Computed values

| compound | space group | case | method | remark | result |
|---|---|---|---|---|---|
| polar orthorhombic (Pca21) ZrO2 with Cr on 6.25% of the cation sites and compensating vacancies on 1.56% of the O sites | - | stress-free, one quasi-random Zr30Cr2O63 cell, single domain, axis 1 the long one and 3 along the polarization as counted from fluorite | r2SCAN+rVV10 | not checked against measurements | stiffness tensor element c44 83 GPa; stiffness tensor element c55 75 GPa; stiffness tensor element c66 117 GPa |
| low-density a-InGaZnO4 (ρ = 5.24 g/cm³) | - | In atom (bonded to 5 O at 2.00 to 2.33 Å), defect-free, quenched sample 1 | r²SCAN | such values missed their lab check, which had only other elements; a learned potential made the glass | ¹¹⁵In quadrupole coupling C_Q (eQV_zz/h) 350 MHz; asymmetry η_Q of the quadrupole coupling tensor 0.49 |
| Cl substituting for Ni at the NiAl(110)/Si-terminated 3C-SiC(111) coincidence interface | - | one solute atom per 1.16 nm², matched at 10:14 surface cells, rotated by 10.9°, SiC strained by 1.4% and -0.6% | r²SCAN | not checked against measurements; an idealized interface, with no sites tried inside the SiC | solute binding energy at the most stable site relative to a substitutional site in bulk NiAl, negative if bound -2.76 eV |
| neutral Ca atom interacting with a neutral Pd atom in vacuum | - | lowest electronic state found, the interaction energy over the bare nuclei's repulsion | scalar-relativistic r2SCAN | not checked against measurements | φ(r = 0.6 Å) 0.0421; φ(r = 0.7 Å) 0.0284; φ(r = 0.8 Å) 0.0187; φ(r = 0.9 Å) 0.0126; φ(r = 1 Å) 0.00858; φ(r = 1.1 Å) 0.00589 |
| a shorted capacitor of polar (Pca21) Hf0.5Zr0.5O2 (111) between Ru(0001) electrodes | - | 6 cation planes thick, ordered alloy, hcp Ru strained to fit the film, abrupt single-domain model, polarization counted from cubic fluorite, with 1/2 N added for each outermost cation at its top interface, polarized toward the top interface, at the interface that the polarization points away from | r2SCAN+rVV10 | not checked against measurements | surface density of contacts between the film's O and the electrode's Ru 11.0 per nm²; minimum distance between O in the film and Ru in the electrode 1.98 angstrom; mean interfacial bond length between film O and electrode Ru 2.18 angstrom; surface density of contacts between the film's Zr and the electrode's Ru 17.7 per nm²; minimum distance between Zr in the film and Ru in the electrode 2.97 angstrom; mean interfacial bond length between film Zr and electrode Ru 3.45 angstrom |
| gas-phase abstraction Ni(tmeda)Cl2 + OH → Ni(CH3N(CH3)CH2CHN(CH3)CH3)Cl2 + H2O | - | tmeda: tetramethylethylenediamine | ωB97X-D3(BJ) | spin-contaminated | activation entropy at 298 K and 1 bar relative to the separated reactants on the doublet surface -156.8 J/(mol K); ZPE contribution to ΔH‡ relative to the separated reactants on the doublet surface -1.5 kJ/mol |
| gas-phase reaction Al(C2H5)2(MeCp) → AlH(C2H5)(MeCp) + C2H4 | - | - | r2SCAN+rVV10//PBE0-D3(BJ) | the same calculation in ωB97M-V missed its lab check on main-group barriers | Eyring activation enthalpy at 298 K (single step) 141.4 kJ/mol |
| Si–Ge oxidation by HO2⁻(aq) in SiGe modeled as the Si(GeH3)2F-GeH3 cluster | - | 3 further explicit waters, etchant at 1 mol/L, multistep oxidation | B3LYP-D4/C-PCM | this method missed its lab check; rough, as its top isn't a saddle; ωB97M-V's barriers for Ge and SiGe are far above those from measured etch rates | free energy difference at 25 °C between the two points that fix the ωB97M-V barrier (upper minus lower) 28.1 kJ/mol |
| PdZrSb | Pnma | r2SCAN structure, axes b < a < c | PBEsol + Boltzmann transport with a constant mean free path | not checked against measurements | three-axis-averaged transverse orbital Δρ/ρ(0) at Bℓ = 100 T nm (ℓ the mean free path) 3.4 %; three-axis-averaged transverse orbital Δρ/ρ(0) at Bℓ = 1000 T nm (ℓ the mean free path) 65 %; longitudinal orbital MR (three-axis average, field × mean free path = 100 T nm) 1.8 %; longitudinal orbital MR (three-axis average, field × mean free path = 1000 T nm) 31 % |
| transition state of the gas-phase silylation Pt(MeCp)(CH3)3 + SiH2Cl2 → Pt(SiHCl2)(MeCp)(CH3)2 + CH4 | - | singlet path, step 2 of 2 | ωB97X-D3(BJ) | - | absolute value of the imaginary frequency 514 1/cm; r(Pt–H) for the extra bond linking the two reactants 1.53 angstrom; Mayer bond order (MBO) of the additional Pt–H bond linking the reactants 0.70; r(C–Si) for the extra bond linking the two reactants 2.37 angstrom; Mayer bond order (MBO) of the additional C–Si bond linking the reactants 0.43; sum of Hirshfeld atomic charges Σq over the fragment from reactant 1 0.02 e |
| an adlayer of TiCp on Si-terminated C49-TiSi2(021) (axes a < c < b) | - | 1.36 nm² cell | rev-vdW-DF2 | not checked against measurements | E_form per adsorbate (mean, 0.7 nm⁻², reference states Ti(s), CH4(g), H2(g)) 2.84 eV; E_form per adsorbate (mean, 1.5 nm⁻², reference states Ti(s), CH4(g), H2(g)) 2.87 eV; E_form per adsorbate (mean, 2.2 nm⁻², reference states Ti(s), CH4(g), H2(g)) 3.05 eV; E_form per adsorbate (mean, 2.9 nm⁻², reference states Ti(s), CH4(g), H2(g)) 3.28 eV |
| neutral F atom interacting with a neutral Hf atom in vacuum | - | lowest electronic state found, relative to the separate atoms | scalar-relativistic Hartree-Fock | not checked against measurements | pair potential V(r) at r = 0.5 Å 941.4 eV; pair potential V(r) at r = 0.6 Å 513.0 eV; pair potential V(r) at r = 0.7 Å 285.1 eV |
| amorphous 1:3:6 indium-gallium-zinc oxide | - | O atom (neighbours Ga at 1.85 Å (which has 4 O), Zn at 2.01 Å (4 O), Zn at 2.04 Å (3 O), Zn at 2.29 Å (4 O); 3.11 Å from the defect) at an O vacancy (charge 0; the missing O was bonded to 1 In and 2 Zn; nearest metals Zn at 1.6 Å, Zn at 1.7 Å, In at 1.9 Å, Zn at 3.0 Å and Zn at 3.0 Å), 1 eV broadening, energy scale calibrated to ZnO's measured peak | r2SCAN with a full core hole | such values missed their lab check; a learned potential made the glass | O K-edge onset energy (σ = 0.25 Mb) 532.02 eV; center of gravity of the O K-edge absorption from 528 to 548 eV 538.60 eV; 1st peak energy in O K-XANES (of 3 peaks) 534.5 eV; O K-edge photoabsorption peak location (no. 2 of 3) 536.2 eV; hν at O K-edge XAS peak 3 of 3 544.1 eV |
| β-Si3N4(0001) with 6.0 OH and 6.0 NH per nm² | - | tricarbonyl(2,3-dimethylbutadiene)ruthenium adsorbed, 1.50 nm² cell | transition-state theory on r2SCAN+rVV10 | not checked against measurements; the slab has a lower form | k_B T² d ln k_des/dT for molecular desorption at 250 °C 0.58 eV; log10 of the attempt frequency for molecular desorption in s⁻¹ at 250 °C 18.3; 150 °C rate constant for desorption as the intact molecule, as log10(k/s⁻¹) 11.4; 250 °C rate constant for desorption as the intact molecule, as log10(k/s⁻¹) 12.7 |
| amorphous HfO2 with 6.7 OH per nm² | - | surface Hf atom (bonded to 6 O, and to S of the adsorbate; 3.3 Å below the adsorbate-free surface's top heavy atom) beside intact adsorbed PhSH, coverage 0.84 per nm² | r2SCAN+rVV10 | one small patch, and a learned potential made the glass | minimum bond distance r_min(Hf–O) 1.98 angstrom; maximum bond distance r_max(Hf–O) 2.26 angstrom; d(Hf–S_ads) 3.03 angstrom |
| gas-phase silyl group transfer between TiBr4 and Si2Cl6 producing Ti(SiCl3)Br3 and SiBrCl3 | - | - | transition-state theory with Eckart tunneling on ωB97M-V//ωB97X-D3(BJ) | not checked against measurements | log10 rate constant (cm3 molecule-1 s-1, 100 °C, high-P limit) -47.4; log10 rate constant (cm3 molecule-1 s-1, 200 °C, high-P limit) -40.7; log10 rate constant (cm3 molecule-1 s-1, 300 °C, high-P limit) -36.2; log10 rate constant (cm3 molecule-1 s-1, 400 °C, high-P limit) -33.1 |
| the gas-phase dissociation SiH3Br⁻ → SiH3 + Br⁻ | - | - | ωB97M-V//ωB97X-D3(BJ) | not checked against measurements; the ion is at best metastable | reaction energy for dissociation at 0 K 0.64 eV |
| BPSG dielectric containing three boron and two phosphorus atoms per 14 silicon atoms (represented by Si28B6P4O75) | - | one Cl2 molecule, at one cell's lowest site, centred 2.94 Å from the nearest atom of the undisturbed glass, closest contact Cl to O 2.81 Å | rev-vdW-DF2 on r2SCAN+rVV10 geometries | not checked against measurements; the glass is a bond-switching model | ΔE_sol (free gas → dissolved state, negative if exothermic) -0.40 eV |
| 4H-SiC | - | oxygen substituting for carbon adjacent to nitrogen substituting for carbon, 4H polytype, charge 0, spin 1/2, on the hexagonal site of C and the quasi-cubic site of C, about Cs symmetry | PBEsol on HSE06 geometries | this charge is never the stable one | total net spin on carbon atoms 0.19 electrons; total net spin on nitrogen atoms 0.07 electrons; total net spin on oxygen atoms 0.08 electrons; total net spin on silicon atoms 0.66 electrons |
| slab model of the monoclinic Hf0.5Zr0.5O2 (010) surface (P21/c, free-standing, 6 cation layers) | - | Hf and Zr in alternate planes, with 3 H2O taken up on each face per 27 Å² cell | r2SCAN on r2SCAN+rVV10 geometries | not checked against measurements; some molecules are loosely bound and turn easily; sensitive to the arrangement of H | abs(E_vac(top face) − E_vac(bottom face)) 0.07 eV |
| iPrOH adsorbed on Si(100)-(2×1), with one NH2 and one H on each dimer, and every NH2 on the same side of the row | - | coverage 0.85 per nm², intact | ωB97M-V//r2SCAN+rVV10 | not checked against measurements | energy of adsorption, negative when adsorption is favorable -0.65 eV |
| hydroxylated m-ZrO2(-111) surface (4.5 bridging OH/nm²) | - | reaction C5H7O2* + H* → Hacac at a full inhibitor layer of acetylacetone (enol) (bound by Hacac + OH* → C5H7O2* + H2O; 3.0 per nm²), 1.33 nm² cell | transition-state theory on optB88-vdW//r2SCAN+rVV10 | r2SCAN+rVV10 missed its lab check on layers' densities and losses; a higher saddle may lie on the way; from a constrained structure, not a true saddle; with estimated vibrations | Arrhenius activation energy for the forward reaction (250 °C) 2.70 eV; log10(k_f/s⁻¹) at 250 °C -12.5 |
| CO adsorbed on the bare (111) facet of Al | - | coverage 0.91 per nm², intact | vdW-DF2 | - | min. d(C–Al), adsorbate C to surface Al 2.06 angstrom |
| reaction SiN* → N* + Si* on Ru/Si-terminated CsCl-type RuSi(110) | - | - | r2SCAN+rVV10//rev-vdW-DF2 | not checked against measurements | reaction energy relative to isolated adsorbed species, without coadsorbate interactions 0.70 eV |